First-principles data

compound & space group & theory & shear modulus [GPa] & Young's modulus [GPa] \\
\hline
gadolinium vanadium oxide GdV2O4 & #70 & r2SCAN+U & 71 & 188 \\
lanthanum gallium tin oxide La3Ga5SnO14 & #143 & r2SCAN & 48 & 128 \\